An O atom (bonded to 2 In and 1 Zn; 3.99 Å from the defect) at an O vacancy (charge +2; the missing O was bonded to 3 In and 1 Zn; nearest metals In at 2.2 Å, In at 2.4 Å, Zn at 2.5 Å, In at 2.5 Å and Zn at 3.1 Å) in InGaZnO4 in the amorphous state was studied in HSE06 on r2SCAN geometries (remark: such values missed their lab check; a learned potential made the glass), where its ¹⁷O NMR quadrupolar coupling parameter C_Q equals 4.50 MHz.